{"formula": "Hg4Br5ClI2", "sg": "No. 42", "xc": "PBEsol+D3(BJ)", "remark": "doubtful: it includes the strain energy of another functional's geometry", "energy of mixing from Hg2Br3I and Hg2Cl3I in the Pmm2 structure [meV/atom]": 1.029}